Calculated properties

At the HSE06 on r²SCAN geometries level, an O atom (bonded to 1 In and 3 Zn; 3.12 Å from the defect) at an O vacancy holding two H (charge 0; as two H on metals; the missing O was bonded to 2 In and 2 Zn; nearest metals Zn at 1.9 Å, In at 2.4 Å, Zn at 2.6 Å, In at 2.8 Å and Zn at 3.0 Å) in amorphous In-Zn-O with In:Zn = 1:2 (remark: such values missed their lab check; a learned potential made the glass) shows a C_Q (e²qQ/h) of ¹⁷O of -3.22 MHz.
At the HSE06 on r²SCAN geometries level, an O atom (bonded to 3 In and 1 Ga at 1.90 to 2.35 Å) in amorphous In-Ga-O with In:Ga = 2:1 (undefected host, quenched structure no. 4) (remark: such values missed their lab check; a learned potential made the glass) shows a C_Q (e²qQ/h) of ¹⁷O of -2.42 MHz.
At the LAK on r²SCAN geometries level, an O atom (bonded to 3 In and 1 Zn; 3.10 Å from the defect) at an O vacancy holding one H (charge -1; as H on metal; the missing O was bonded to 2 In, 1 Ga and 1 Zn; nearest metals Ga at 1.8 Å, In at 2.1 Å, In at 2.2 Å, Zn at 2.2 Å and In at 3.5 Å) in amorphous In-Ga-Zn oxide (In:Ga:Zn = 5:1:3) (remark: such values missed their lab check; a learned potential made the glass; it may ionize in a larger cell; metals trap two of the electrons, and in HSE06 such forms are almost never as stable as charge +1) shows a C_Q (e²qQ/h) of ¹⁷O of -1.69 MHz.
At the DFT-r2SCAN level, an O atom (bonded to 1 In, 1 Ga and 1 Zn; 2.61 Å from the defect) at an O vacancy (charge +2; the missing O was bonded to 1 In, 2 Ga and 1 Zn; nearest metals In at 2.3 Å, Zn at 2.4 Å, Ga at 2.6 Å, Ga at 2.7 Å and Ga at 3.1 Å) in In-Ga-Zn oxide (amorphous, 3:2:1 metal atomic ratio) (remark: such values missed their lab check; a learned potential made the glass) shows a C_Q (e²qQ/h) of ¹⁷O of 2.74 MHz and an EFG asymmetry parameter η of 0.27.